We ran DFT-LDA on CoSbO4 (I-4m2, #119) (biaxial ε_∥ = +0.8%, (100) plane) and found that its DOS near E_F (about ±0.2 eV) is 0.425 states/eV per atom and its spin polarization near the Fermi level is -54.95 %.
When Ni2GeSi (Pmc21, #26) is calculated with r²SCAN, the DOS near E_F (about ±0.2 eV) is 0.279 states/eV per atom.
We ran GGA-PBE on ZrTaNb2N4 (Pmm2) (-2% biaxial strain in the (001) plane) and found that its DOS near E_F (about ±0.2 eV) is 0.327 states/eV per atom.
When PbSi3C3Sn (P3m1, #156) is calculated with DFT-LDA, the DOS near E_F (about ±0.2 eV) is 0.225 states/eV per atom.